With r2SCAN+rVV10, we obtain for CuAl3PN5 in C2221 a magnetic moment per atom of 0.00 μ_B/atom. With r²SCAN, we obtain for MnIr3 in Pm-3m a magnetic moment per atom of 0.00 μ_B/atom. Calculations on CuAu4Be in P4/mmm with r²SCAN yield a bulk modulus B of 152 GPa. With HSE, we obtain for NaNbN2 in P2/c a ΔEf of -0.86 eV atom⁻¹. With r²SCAN, we obtain for the (111) surface plane of Cu2CdSiTeSe3 in Cm a surface energy of 0.39 J/m². With r2SCAN+rVV10, we obtain for TeSe2 in P-3m1 a weighted surface energy of the Wulff shape of 0.29 J/m², a fractional area of the dominant set of symmetry-equivalent faces on the Wulff polyhedron of 40 %, a particle flatness (Wulff model) of 1.96, an elongation of the equilibrium morphology of 1, a sphericity Ψ of the equilibrium particle shape of 0.88 and a formation energy of a 5 nm nanoparticle of 0.067 eV atom⁻¹. Calculations on LiMgInF6 in P321 with a learned potential, on slabs that it relaxed and DFT didn't yield a Wulff-averaged surface energy from slabs optimized by a machine learning interatomic potential without DFT relaxation of 0.81 J/m², a Wulff area fraction of the main facet family from slabs relaxed with a machine-learning potential but not with DFT of 50 %, an equilibrium morphology flatness from MLFF-optimised slabs without DFT re-optimisation of 1.04, a Wulff shape elongation (MLIP-relaxed slabs, no DFT relaxation) of 1 and a sphericity Ψ of the Wulff construction from slabs optimized with a machine-learned interatomic potential and not with DFT of 0.93. With r²SCAN, we obtain for HfZrOs4Si2 in P4/mmm a ΔEf of -0.48 eV atom⁻¹.